Computed values

Q: What does r2SCAN meta-GGA give for hexagonal Hf6PtAl2 in #189 (-2% biaxial strain parallel to (11-20))?
A: The strain component in the direction normal to (11-20) is 1.637 %.

Q: What does r2SCAN meta-GGA give for wurtzite BeO in P63mc (+0.75% biaxial strain in the (11-20) plane)?
A: The strain component in the direction normal to (11-20) is -0.326 %.

Q: What does r2SCAN meta-GGA give for trigonal Ga2NAs in #156 (+1% biaxial strain parallel to (11-20))?
A: The strain component in the direction normal to (11-20) is -0.884 %.

Q: What does GGA-PBEsol give for trigonal AgAlS2 in #156 (-0.75% biaxial strain parallel to (11-20))?
A: The strain component in the direction normal to (11-20) is 0.647 %.

Task: estimate the r2SCAN meta-GGA result for rhombohedral ordered In0.25Ga0.75As0.5Sb0.5 in #160 (-1.5% biaxial strain parallel to (11-20)).
Answer: strain component in the direction normal to (11-20) 1.016 %

Q: What does r2SCAN meta-GGA give for trigonal W2MoGeC4 in #156 (+1% biaxial strain parallel to (11-20))?
A: The strain component in the direction normal to (11-20) is -1.050 %.

Task: estimate the r2SCAN meta-GGA result for In7Sn2 in P-31m (+1.6% biaxial strain in the (11-20) plane).
Answer: strain component in the direction normal to (11-20) -1.127 %

Q: What does HSE06 hybrid DFT give for hexagonal ZnTe in #181 (-2.4% biaxial strain parallel to (11-20))?
A: The strain component in the direction normal to (11-20) is 1.988 %.

Task: estimate the HSE06 hybrid DFT result for rhombohedral ordered Cd0.25Zn0.75Se in #160 (-2.4% biaxial strain parallel to (11-20)).
Answer: strain component in the direction normal to (11-20) 2.084 %

Q: What does r2SCAN meta-GGA give for 4H-Ge in #194 (+2.4% biaxial strain parallel to (11-20))?
A: The strain component in the direction normal to (11-20) is -0.811 %.

Task: estimate the r2SCAN meta-GGA result for MgAgCl3 in P-31m (+1.2% biaxial strain in the (11-20) plane).
Answer: strain component in the direction normal to (11-20) -0.817 %

Q: What does GGA-PBEsol give for trigonal Cs2PuCl6 in #164 (+2.4% biaxial strain parallel to (11-20))?
A: The strain component in the direction normal to (11-20) is -1.271 %.